Density: calculated and measured

Er3GaS6 (Cmc21): calculated: r2SCAN+rVV10 5.79 g/cm³; DFT-r2SCAN 5.71 g/cm³; DFT-HSE06 5.7 g/cm³ | measured: 5.83 g/cm³ (orthorhombic, X-ray density)
MnBe2 (P63/mmc): calculated: DFT-r2SCAN 4.32 g/cm³; DFT-PBEsol 4.946 g/cm³; DFT-PBE 4.75 g/cm³ | measured: 4.494 g/cm³ (X-ray density)
LiVO3 (C2/c): calculated: DFT-PBE 2.86 g/cm³; DFT-r2SCAN 2.73 g/cm³; r2SCAN+U 2.73 g/cm³; r2SCAN+rVV10 3.53 g/cm³ | measured: 3.0005 g/cm³ (monoclinic); 3.005 g/cm³ (single crystal, Archimedes)
bcc Cr: calculated: DFT-PBEsol 7.762 g/cm³; DFT-r2SCAN 6.65 g/cm³; DFT-PBE 7.34 g/cm³ | measured: 7.19 g/cm³ (at STP)
Cs2PoCl6 (Fm-3m): calculated: DFT-r2SCAN 3.774 g/cm³; r2SCAN+rVV10 3.99 g/cm³ | measured: 3.82 g/cm³ (face-centered cubic)
Heusler Ni2TiAl: calculated: DFT-PBE 6.22 g/cm³; DFT-PBEsol 6.454 g/cm³; DFT (LDA) 6.638 g/cm³; DFT-r2SCAN 6.39 g/cm³ | measured: 6.38 g/cm³ (DO3)
NaCl-type ThS: calculated: DFT-PBE 9.39 g/cm³; r2SCAN+rVV10 9.45 g/cm³; DFT-r2SCAN 9.36 g/cm³ | measured: 9.56 g/cm³ (given as specific gravity); 9.57 g/cm³ (NaCl type)
NaLiTi3O7 (Fmmm): calculated: DFT-r2SCAN 3.6 g/cm³ | measured: 3.577 g/cm³ (orthorhombic Fmmm, X-ray diffraction)